Formula, Symmetry, System, Method, Remark, Result
gaseous SnCl(NH2)3⁻, -, "doublet, anion of: triamidochlorotin", ωB97X-D3(BJ), -, R_Sn–Cl 2.645 Å; distance from the Sn centre to the nearest ligand N atom 2.069 Å; longest center-to-ligand Sn–N distance 2.140 Å; smallest angle subtended at tin by its chlorine and nitrogen neighbours 91 degrees; θ_max(Cl–Sn–N) 171 degrees; narrowest N–Sn–N angle 93 degrees
YNiIn, P-62m, at the r2SCAN equilibrium geometry, PBEsol + Boltzmann transport with a constant mean free path, not checked against measurements, "[ρ(B) − ρ(0)]/ρ(0) (orbital, B ⊥ J, mean of three axes, Bλ = 100 T nm) 2.4 %; [ρ(B) − ρ(0)]/ρ(0) (orbital, B ⊥ J, mean of three axes, Bλ = 1000 T nm) 54 %; three-axis-averaged longitudinal orbital magnetoresistance at Bλ = 100 T·nm 1.2 %; three-axis-averaged longitudinal orbital magnetoresistance at Bλ = 1000 T·nm 20 %"
"K–Zn pair (neutral atoms, isolated)", -, "lowest-energy state found, zero impact parameter, as a function of c.m. collision energy", scalar-relativistic PBE0, not checked against measurements, r_min(E = 1000 eV) 0.513 Å; r_min(E = 3000 eV) 0.3425 Å
bare W(110), -, "P atom (in HP; bonded to H, and to 4 W of the surface) of reacted PH3 (split into HP (on W) and 2 × H (on W)), coverage 0.88 per nm²", RPBE ΔSCF on r2SCAN+rVV10 geometries, not checked against measurements; other products may be lower, EB(P 2p3/2) + Φ(adsorbate-free surface) − EB(P 2p3/2 of P bonded to 3 H in gas-phase PH3) -3.09 eV
Si2N2O, Cmc21, "vacancy of Si next to interstitial H, charge -2, spin 1/2, about C1 symmetry, nucleus: Si with 1 O at 1.63 Å and 3 N at 1.70 to 1.75 Å, 1.7 Å from the atom with the most spin", r2SCAN on HSE06 geometries, the isotropic part lacks core polarization, isotropic hyperfine constant a(²⁹Si) 23.2 MHz; anisotropic ²⁹Si hyperfine constant b (A∥ = a + 2b) -2.52 MHz
low-density amorphous InGaZnO4 (5.24 g/cm³), -, "Zn atom (neighbours O at 1.94, 1.96 and 1.97 Å; nearest metal Ga at 2.81 Å; 2.0 Å from the defect) at an O vacancy (charge +1; the missing O was bonded to 1 In, 1 Ga and 1 Zn; nearest metals Ga at 1.5 Å, Zn at 2.0 Å, In at 2.4 Å, Zn at 3.0 Å and In at 3.6 Å)", LAK on r2SCAN geometries, not checked against measurements; a learned potential made the glass; the isotropic part lacks core polarization; this form is never the stable one in HSE06, isotropic part of the ⁶⁷Zn hyperfine interaction 111 MHz; principal value of A(⁶⁷Zn) with the smallest magnitude 100 MHz; intermediate-magnitude principal component of the zinc-67 hyperfine interaction 108 MHz; principal ⁶⁷Zn HFCC (largest in magnitude) 127 MHz
RhAl, Pm-3m, carbon interstitial migration, r2SCAN+rVV10 + harmonic transition-state theory on rescaled r2SCAN geometries and vibrations, not checked against measurements, "log10 diffusivity (m²/s, T = 100 °C) -12.2; log10 diffusivity (m²/s, T = 400 °C) -9.6; log10 diffusivity (m²/s, T = 800 °C) -8.4; Arrhenius activation energy Ea of diffusion at 400 °C 0.44 eV; common logarithm of the diffusion frequency factor D₀ in m²/s at 400 °C -6.3"
clean NiSi(010) surface (indexed in Pnma with b as the shortest axis), -, "surface Ni atom (bonded to 4 Si, and to Br of the adsorbate; 0.2 Å above the adsorbate-free surface's top heavy atom) beside intact adsorbed SiBr4, surface coverage 0.89 nm⁻²", PBEsol ΔSCF on r2SCAN+rVV10 geometries, "its lab check passed, but had no case like this; the thin slab distorts; the surface is metastable, as it has a lower form; at best metastable, as a reacted form is lower", Ni 2p3/2 chemical shift referenced to the substrate's own Ni 2p3/2 line -0.79 eV
Si-terminated IrSi(011) with adsorbed cyclo[CH(SiI3)CHCHCHCH] (axes b < a < c), -, -, RPBE//rev-vdW-DF2, the same calculation in rev-vdW-DF2 missed its lab check, ΔE_ads (negative for stable adsorption) -0.49 eV; formation energy w.r.t. HI(g) + SiH4(g) + CH4(g) + H2(g) 4.38 eV
Si in place of one Mo atom 5.0 Å below the Si-terminated tetragonal MoSi2(112) surface, -, -, RPBE on rescaled rev-vdW-DF2 geometries, the same calculation in rev-vdW-DF2 missed its lab check on pure metals, substitutional energy of Si at the Mo site (μ_Si and μ_Mo from the pure solids) 4.02 eV
amorphous 2:2:1 indium-gallium-zinc oxide, -, "In atom (bonded to 6 O; 3.49 Å from the defect) at interstitial H (charge -1; as H on metal; nearest metals In at 1.9 Å, In at 2.0 Å, Ga at 2.6 Å, Ga at 3.1 Å and In at 3.1 Å)", DFT (r2SCAN), "such values missed their lab check, which had only other elements; a learned potential made the glass; usually not the lowest form at this charge", indium-115 quadrupolar coupling C_Q 215 MHz; EFG tensor asymmetry 0.66
"monoclinic (P21/c) HfO2 with Gd on 12.5% of the cation sites, Ge on 6.25% of the cation sites and compensating vacancies on 3.12% of the O sites", -, "stress-free, one quasi-random Hf26Gd4Ge2O62 cell", r2SCAN+rVV10, a more distorted form of the stress-free monoclinic phase is lower, monoclinic angle β 98.2 degrees; cell volume divided by the number of cation sites 35.03 Å3
ZrSiO4 (amorphous), -, "one He atom, diffusion bottleneck of a single cell, in an Zr5Si4O9 ring, centered 2.05 Å from the closest atom of the guest-free glass, closest contact d(He–O) = 2.22 Å", rev-vdW-DF2 on r2SCAN+rVV10 geometries, the same calculation in r2SCAN+rVV10 missed its lab check on average over such films; a learned potential made the glass, "energy barrier for permeation from the gas phase to the highest saddle point on the most favourable path through the glass 0.54 eV; diffusion energy barrier ΔE_diff (top of the easiest pathway through the glass, with the lowest-energy site as zero) 0.49 eV"
gas-phase ion-pair dissociation e⁻ + RuH2F → RuH2⁺ (rearranged) + F⁻ + e⁻, -, -, CCSD(T)//ωB97X-D3(BJ), "not checked against measurements; a species has a lower, rearranged form", 0 K thermochemical threshold energy 8.24 eV
Ge, Fd-3m, "uniaxial tension along [111] superimposed on a constant hydrostatic tensile stress of 2 GPa, other stress components relaxed, stress and strain relative to the hydrostatic state", DFT (r2SCAN), -, lateral strain ε_lat parallel to [1-10] at 1% axial extension -0.1 %; lateral strain ε_lat parallel to [1-10] at 2.5% axial extension -0.2 %; lateral strain ε_lat parallel to [1-10] at 5% axial extension -0.4 %; lateral strain ε_lat parallel to [1-10] at 7.5% axial extension -0.5 %; lateral strain ε_lat parallel to [1-10] at 10% axial extension -0.7 %; lateral strain ε_lat parallel to [1-10] at 12.5% axial extension -0.7 %
Ru(CH2CHCH2)(CH2CCH2)/Ru(0001), -, -, rev-vdW-DF2, -, "nearest-neighbour distance from adsorbate Ru to surface Ru 2.35 Å; nearest surface Ru distance from adsorbate C 2.16 Å; d_max(C-C) within the adsorbate 1.46 Å; r_max(Ru–C), adsorbate-internal bonds 2.10 Å; C-H bond length of the adsorbed species 1.15 Å"
aqueous [In(NO3)2(H2O)4]⁺, -, "octahedral, singlet, ligand bound by 2 O; ligand, in any protonation state: nitrate", ωB97M-V/SMD//B3LYP-D4 with no outer waters, -, lowest Wiberg bond order from In to the ligand's O 0.36; highest Wiberg bond order from In to the ligand's O 0.37; smallest WBI between In and a coordinated water molecule 0.31; max Wiberg BO for In–aqua bonds 0.32
gas-phase reaction SnI → Sn + I, -, -, a collision-limit estimate on CCSD(T)//PBE0-D3(BJ), not checked against measurements; spin-orbit coupling is treated only roughly, "upper-bound log10 k(p→∞) at 200 °C, with k in s⁻¹ -13.5; upper-bound log10 k(p→∞) at 300 °C, with k in s⁻¹ -8.8; upper-bound log10 k(p→∞) at 400 °C, with k in s⁻¹ -5.4"
the aqueous cleavage of the B-O bond of B(OH)2-OSi(OH)3 (a cluster model of borosilicate glass) by H2SO4, -, "3 further explicit waters, etchant at 1 mol/L, its parts already together, associative path", LC-ωPBE-D3(BJ)/SMD//B3LYP-D4, this method missed its lab check; the change with temperature is unreliable, per-bond log10 TST rate (rate in s⁻¹) for 1 M preassociated etchant at T = 80 °C 2.0; per-bond log10 TST rate (rate in s⁻¹) for 1 M preassociated etchant at T = 160 °C 2.1
fcc Au Σ51(117)[1-10] STGB, -, -, DFT-PBEsol, the same calculation in r2SCAN missed its lab check, GB energy 0.459 J/m2
"O/TiN(111) (1 ML in bulk-continuation N sites, 1/3 of the O present as OH)", -, "C atom (in C8H27MoN4; bonded to 3 H and N; one of 8 alike) of reacted Mo(NMe2)4 (turned into C8H27MoN4 (with H3 from the slab, on O)), surface coverage 1.08 nm⁻²", r2SCAN ΔSCF on r2SCAN+rVV10 geometries, not checked against measurements; an idealized termination; other products may be lower; the hole is probably overscreened in this small cell, "core-level C 1s binding-energy shift (relative to C bonded to 3 H and N in gaseous Mo(NMe2)4, after adding the adsorbate-free surface's work function) -0.75 eV; final-state (screening) part of the C 1s shift (relative to C bonded to 3 H and N in gaseous Mo(NMe2)4, after adding the adsorbate-free surface's work function) -1.55 eV"
O at the Σ9 (114)[1-10] symmetric tilt boundary in face-centred cubic Cu, -, "interstitial site, solute coverage 3.69 atoms/nm²", LAK + Landauer transport, the same calculation in r2SCAN missed its lab check on pure metals' clean boundaries; a lower structure may exist; may not be converged, increase in resistance-area product over the clean boundary 0.305 fΩ m²; RA 0.427 fΩ m²; electron reflection coefficient R (mean) 32.5 %; Landauer–Büttiker conductance per unit area 0.7620 ×10¹⁵ S/m²
"hydroxylated monoclinic HfO2(001), with 7.6 bridging OH per nm²", -, "band of the O-H stretch of hydrogen-bonded OH bonded to two Hf (2 modes per cell) at the reacting site before the step O-H* + SiMe3(NMe2) → O-SiMe3* + HNMe2, 1.1 nm² cell", r2SCAN+rVV10, -, mean bond distance of the stretching bonds 0.981 Å; longitudinal Cartesian force constant between the bonded atoms 40.7 eV/Å²; H···O hydrogen bond distance 1.96 Å
elementary step AlBr2I* → AlBr2* + I* at the Al/Sc-terminated (111) surface of Al3Sc, -, -, r2SCAN+rVV10//rev-vdW-DF2, the same calculation in rev-vdW-DF2 missed its lab check; the saddle has no imaginary mode on a rigid slab, "intrinsic activation energy of the surface step, from the adsorbed reactant 0.12 eV; apparent activation energy relative to the gas-phase reactant -2.20 eV"